When the edge-site SiHF-Si bond of a Si10 cluster model of H-terminated Si(100), oxidized in water by H2O2 + F⁻ (3 extra explicit H2O, preassociated etchant at 1 mol/L, multistep oxidation) is calculated with PBE0-D3(BJ)/SMD//B3LYP-D4 (remark: this method missed its lab check), the Gibbs energy of the reactant complex relative to the separated reactants (25 °C) is 23.8 kJ/mol, the Gibbs energy of the first intermediate relative to the separated reactants (adduct, 25 °C) is 26.0 kJ/mol, the Gibbs energy of the second transition state relative to the separated reactants (2 H transfers, 25 °C) is 31.6 kJ/mol, the Gibbs energy of the second intermediate relative to the separated reactants (adduct, 25 °C) is 24.0 kJ/mol, the Gibbs energy of the third transition state relative to the separated reactants (2 Si-O bonds form, Si-Si breaks and O-O breaks, 25 °C) is 58.0 kJ/mol and the Gibbs energy of the product complex relative to the separated reactants (25 °C) is -470.9 kJ/mol.
We ran harmonic transition-state theory on RPBE//rev-vdW-DF2 on the reaction CCHCHCHCHC* → 2 CHCHC* on Si/Ti-terminated C54-TiSi2(131) (axes a < b < c) and found that its log10 of the forward rate constant in s⁻¹ (200 °C) is 2.0, its log10 of the forward rate constant in s⁻¹ (300 °C) is 4.0, its log10 of the forward rate constant in s⁻¹ (400 °C) is 5.4 and its log10 of the backward rate constant in s⁻¹ (300 °C, per site at unit coverages) is 0.9.
When a top Y atom (originally bonded to 5 O) carrying 2 acnac (the surface has 2 H on its O atoms; acnac = 4-iminopent-2-en-2-olate) on adsorbate-free Y2O3(111) (bixbyite) (lateral cell area of 1.94 nm²) is calculated with r²SCAN+rVV10 (remark: a state may be metastable), the Bader charge of the Y atom is 2.20 e, the total Bader charge of the ligands is -1.69 e, the outward displacement of the Y atom is 0.05 Å, the length of the Y atom's shortest bond to the surface is 2.17 Å and the number of the Y atom's remaining bonds to the surface is 4.
We ran r²SCAN-D4//ωB97X-D3(BJ) on gaseous Y(OH)(OiPr)2 (name: hydroxodiisopropoxoyttrium) (remark: not checked against measurements) and found that its vertical ionization energy is 8.30 eV, its adiabatic ionization energy is 8.18 eV, its vertical electron affinity is 0.36 eV, its adiabatic electron affinity is 0.56 eV and its anion vertical detachment energy is 0.71 eV.
When indium on the aluminum site near the interface of a-Al2O3 on a-InGa3Zn2O8 (z = 2.3 Å into a-Al2O3 (z = 0 at interface 2), bonding neighbors: 4 O) is calculated with HISS (remark: one site in one model; a metastable level in HSE06; the same calculation in HSE06 missed its lab check), the transition level above valence band of amorphous InGa3Zn2O8 (+1/0) is 1.56 eV.
We ran r²SCAN+rVV10 on a surface N atom (bonded to 2 H, and to W of the adsorbate; 2.7 Å above the adsorbate-free surface's top heavy atom) beside reacted WF6 (split into F5H2NW (with NH2 from the slab, on N) and F (on Al)) on NH2/H-terminated AlN(10-10) (one NH2 on each top-layer Al, one H on each top-layer N) (coverage 1.08 × 10¹⁴ cm⁻²) (remark: other products may be lower) and found that its bond length N-H is 1.01 Å and its bond length N-W (to the adsorbate) is 1.95 Å.
We ran r²SCAN+rVV10 on r²SCAN geometries on one Fe atom dissolved in the fluorosilicate dielectric (SiOF) with 7% F (in charge state +1, EF = (E_VBM + E_CBM)/2, averaged over the most favourable site per cell) (remark: not checked against measurements; the glass is a bond-switching model) and found that its solution energy (against bulk Fe) is 2.88 eV and its solution energy (against a free Fe atom) is -2.01 eV.
We ran RPBE//rev-vdW-DF2 on CHC(O)CHC(O)O* → CC(O)CHC(O)O* + H* on Rh(100) (remark: not checked against measurements) and found that its reaction energy (each species adsorbed separately) is -0.20 eV.
We ran PBE0-D3(BJ) on r²SCAN+rVV10 geometries on the reaction Si-O + HBr → Si-Br + H-O of one molecule with one Si-O bond in amorphous Si40O70 (SiOₓ, x = 1.75) (one site picked for a low-lying product, d(Si–O) = 1.64 Å, ∠Si–O–Si = 128°, attacked Si bound to 4 O, leaving O to 2 Si) (remark: barely checked against measurements; the glass is a bond-switching model; other bonds change too; probably about 0.2 eV too low, to judge by coupled cluster on molecules; a higher saddle may lie on the way) and found that its transition-state energy (relative to the free gas and the empty glass) is 2.52 eV and its activation barrier (from the molecule's lowest state beside the bond) is 2.66 eV.
We ran LAK ΔSCF on r²SCAN geometries on a Ti atom (bonded to 3 N at 2.03 to 2.08 Å, 1 O at 2.37 Å and 1 Si at 2.54 Å; bonded to the added Si; in the electrode's outer plane that the polarization points towards) at Si on Hf's site (2.0 Å into the orthorhombic Hf0.5Zr0.5O2 from the electrode's outer plane that the polarization points towards) in a stack of TiN(111)–orthorhombic Hf0.5Zr0.5O2–TiN(111) sandwich structure with its oxygen content raised by 5.6 atoms/nm² (remark: atoms' shifts narrowly missed their lab check; one small model of the interface; the oxide has a head-to-head domain wall; includes a wider rearrangement of the stack; atoms move off their sites) and found that its core-level Ti 2p3/2 binding energy (from the Fermi level, calibrated to one measured line) is 454.25 eV and its core-level Ti 2p binding-energy shift (relative to the mean line inside the electrode without the defect) is -0.78 eV.
We ran rev-vdW-DF2 on the reaction cyclo[C(CH3)(SiH2)CHCHCHCH]* → (MeCp)* + SiH2* on Si-terminated ZrSi2(021) (axes c < a < b) (remark: not checked against measurements) and found that its reaction energy (each species adsorbed separately) is -0.42 eV.
We ran r²SCAN+rVV10 on an otherwise bare amorphous HfO2 slab carrying 15.1 adsorbed HF per nm² (lateral cell area of 1.20 nm²) (remark: a rebuilt layer, which a real surface needn't reach; one patch of a glass that a learned potential made) and found that its mean length of the intact back bonds to O before the modification (lifted surface Hf bonded to 6 F of the added atoms) is 2.194 Å and its mean length of the intact back bonds to O after the modification (lifted surface Hf bonded to 6 F of the added atoms) is 2.158 Å.
We ran HSE06 ΔSCF on r²SCAN+rVV10 geometries on a surface Zn atom (bonded to 4 O, and to F of the adsorbate; 1.2 Å below the adsorbate-free surface's top heavy atom) beside intact adsorbed BF3 on hydroxylated wurtzite ZnO(0001), with 5.6 bridging OH per nm² (coverage 0.92 per nm²) (remark: its lab check passed, but had no case like this; the slab has an unscreened polarization field; the slab's own field lowers the top's lines by roughly 0.2 eV against the substrate's; its calibration, in a metal, may not carry over; a bond of the surface opens) and found that its core-level Zn 2p3/2 binding energy (from the vacuum level of the adsorbate-free surface, calibrated to one measured line) is 1024.61 eV.
When the aqueous cleavage of the Ga-O bond of Ga(OH)2(H2O)-OIn(OH)2(H2O) (a cluster model of an oxide of In, Ga, Zn or Sn, such as IGZO or ITO) by F⁻ (3 extra explicit H2O, [etchant] = 1 M, incoming ligand coordinates to the metal first) is calculated with ωB97M-V/C-PCM//B3LYP-D4 (remark: this method missed its lab check; includes the metal's uptake of water; the metal may hold too few waters; forms with a further bridge, which can be much lower, were left out), the Gibbs energy of the reactant complex relative to the separated reactants (25 °C) is -59.7 kJ/mol, the Gibbs energy of the first transition state relative to the separated reactants (Ga-F forms, 25 °C) is -35.6 kJ/mol and the Gibbs energy of the intermediate relative to the separated reactants (with the bond whole and a new group other than water on the metal, 25 °C) is -63.4 kJ/mol.
We ran r²SCAN-D4/SMD//B3LYP-D4 on the aqueous cleavage of the Hf-O bond of Hf(OSiH3)2(OH)-OSiH3 (a cluster model of a silicate of Hf) by acid hydrolysis with H3O⁺ (3 further explicit waters, etchant at 1 mol/L, hydrolysis) (remark: this method missed its lab check; the metal has fewer neighbors than in many solids, so may react far more easily than its film; the metal may hold too few waters; ωB97M-V's barriers on metals are below measured ones; forms with a further bridge, which can be much lower, were left out) and found that its Gibbs energy barrier at 25 °C (largest rise from the reactants or any minimum reached first) is 59.9 kJ/mol and its log10 of the Eyring rate per bond in s⁻¹ (25 °C, 1 mol/L of etchant) is 2.3.
When an In atom (bonded to 6 O at 2.10 to 2.22 Å) in a-InZnO (In:Zn = 1:1) (non-defective cell, melt-quench realization 7) is calculated with DFT (r2SCAN) (remark: such values missed their lab check, which had only other elements; a learned potential made the glass), the quadrupole coupling C_Q of ¹¹⁵In is 104 MHz and the field-gradient asymmetry η is 0.22.
We ran HISS + transition-state theory with r²SCAN prefactors on an O vacancy in amorphous In-Ga-Zn oxide (In:Ga:Zn = 3:2:1) (174-atom sample no. 6) (remark: a learned potential made the glass; not checked against measurements; corrected for the glass's own relaxation) and found that its activation energy of the defect's diffusivity (charge +2, 100 to 400 °C) is 2.03 eV and its log10 of the diffusivity's Arrhenius prefactor in cm²/s (charge +2, 100 to 400 °C) is 0.2.
When [CrI(H2O)5]²⁺ in aqueous solution (octahedral structure, 2S + 1 = 4) is calculated with ωB97M-V/SMD//B3LYP-D4 with no outer waters, the Wiberg bond order from Cr to I is 0.68, the lowest Wiberg bond order from Cr to water is 0.28 and the highest Wiberg bond order from Cr to water is 0.35.
When polar o-HfO2 co-doped on the cation sublattice with Y (6.25%) and V (6.25%) (stress-free cell, one SQS of composition Hf28Y2V2O64, uniform +P to -P reversal, polar ↔ spacer layers) is calculated with DFT (r2SCAN) (remark: not checked against measurements; another path to the same state is lower), the switching barrier is 28.5 meV per formula unit.
When a Ga dangling bond (backed by two As and one O) near the interface of Al2O3 on cation-terminated In0.5Ga0.5As(001) (0.5 Å into the In0.5Ga0.5As from interface 2, the lower cation-terminated (001) face of In0.5Ga0.5As against Al2O3, total charge 0, reaction: Ga-H + NH3 → Ga-NH2 + H2) is calculated with DFT (r2SCAN) (remark: one path at one site in one model; only H's modes are counted; not checked against measurements), the zero-point correction to the forward barrier (with hydrogen) is -0.119 eV, the zero-point correction to the forward barrier (with deuterium) is -0.084 eV, the zero-point correction to the reverse barrier (with hydrogen) is 0.030 eV, the zero-point correction to the reverse barrier (with deuterium) is 0.021 eV, the zero-point correction to the reaction energy (with hydrogen) is -0.149 eV and the zero-point correction to the reaction energy (with deuterium) is -0.106 eV.
We ran LAK with a full core hole on r²SCAN geometries on an O atom (neighbours Ga at 1.85 Å (which has 5 O), In at 2.05 Å (5 O), In at 2.12 Å (5 O); 2.39 Å from the defect) at an O vacancy (charge +2; the missing O was bonded to 3 In and 1 Ga; nearest metals In at 2.2 Å, Ga at 2.2 Å, In at 2.3 Å, In at 2.5 Å and In at 3.3 Å) in amorphous In-Ga oxide (In:Ga = 3:1) (1 eV broadening, energy scale calibrated to ZnO's measured peak) (remark: such values missed their lab check; a learned potential made the glass; the structure isn't a minimum in HSE06) and found that its onset of the O K-edge absorption (where the cross-section reaches 0.25 Mb) is 531.50 eV, its centroid of the O K-edge absorption (over 528 to 548 eV) is 539.02 eV, its peak energy of the O K-edge absorption (1st of 5 peaks) is 533.8 eV, its peak energy of the O K-edge absorption (2nd of 5 peaks) is 536.5 eV, its peak energy of the O K-edge absorption (3rd of 5 peaks) is 538.7 eV and its peak energy of the O K-edge absorption (4th of 5 peaks) is 542.4 eV.
We ran r²SCAN+rVV10 on rev-vdW-DF2 geometries on an ordered monolayer of the carboxylic acid C9H18O2 (R-COOH → RCOO* + ½ H2, R = octyl) on pristine (111) facet of Ir (4.49 molecules/nm², 2 per cell) (remark: this kind of calculation missed its lab check; such changes were mostly too negative) and found that its change in work function on coating is -2.18 eV.
We ran DFT (r2SCAN) on (Ca, Nb) co-doped layered hexagonal GaN with 16.7% Ca and 8.33% Nb on the cation sites, layers held flat (zero pressure, one Ga36Ca8Nb4N48 SQS) (remark: not checked against measurements) and found that its energy relative to the wurtzite phase is 330.6 meV per formula unit.
When sphalerite-structure Al0.75Sc0.25N:(Mg,Si) with 4.17 at.% Mg and 4.17 at.% Si relative to all cations (zero pressure, one Al32Sc12Si2Mg2N48 SQS) is calculated with DFT (r2SCAN) (remark: not checked against measurements), the energy relative to the wurtzite phase is 111.0 meV per formula unit.